With SevenNet-l3i5 (machine-learned potential), we obtain for TaVTi₄Ga₂ (I4/mmm) (-2% biaxial strain parallel to (001)) (remark: doubtful: it relaxed to a cell whose proportions differ from the given one's by over 8%; without LO-TO splitting) an ω_max(Γ) of 289 cm⁻¹.
With r2SCAN meta-GGA, we obtain for Hg₂Zn₃S₃Te₂ (R3m) (remark: without LO-TO splitting) an ω_max(Γ) of 322 cm⁻¹.
With r2SCAN meta-GGA, we obtain for NaCl-type scandium monoselenide (-2% biaxial strain parallel to (001)) (remark: without LO-TO splitting) an ω_max(Γ) of 270 cm⁻¹.
Calculations on InGa3N4 (Pm) with DFT (PBEsol) (remark: without LO-TO splitting) yield an ω_max(Γ) of 686 cm⁻¹.
With r2SCAN meta-GGA, we obtain for Ca2NCl (R-3m) (remark: without LO-TO splitting) an ω_max(Γ) of 439 cm⁻¹.
Calculations on NiIn6 (P4/mmm) with SevenNet-0 (machine-learned potential) (remark: without LO-TO splitting) yield an ω_max(Γ) of 147 cm⁻¹.
With DFT (PBEsol), we obtain for Ru₄RhAl₅ (P4/m) (remark: without LO-TO splitting) an ω_max(Γ) of 357 cm⁻¹.
Calculations on MgHgZn₂Se₄ (P-4m2) (-4.5% biaxial strain parallel to (001)) with WC (remark: without LO-TO splitting) yield an ω_max(Γ) of 356 cm⁻¹.
Calculations on Ti₈Pd (I4/mmm) with PET-MAD-S 1.6 (machine-learned potential) (remark: without LO-TO splitting) yield an ω_max(Γ) of 254 cm⁻¹.
With PET-MAD-S 1.6 (machine-learned potential), we obtain for Zr₂Te₃SeCl₄ (Cm) (under +1.5% shear between [100] and [010]) (remark: without LO-TO splitting) an ω_max(Γ) of 273 cm⁻¹.
With SG4, we obtain for Ca₆Ge₂O (Fm-3m) (in the Ca₆Sn₂O lattice) (remark: without LO-TO splitting) an ω_max(Γ) of 309 cm⁻¹.
With DFT (PBEsol), we obtain for Ti₂Mn₃Fe (R-3m) (remark: without LO-TO splitting) an ω_max(Γ) of 399 cm⁻¹.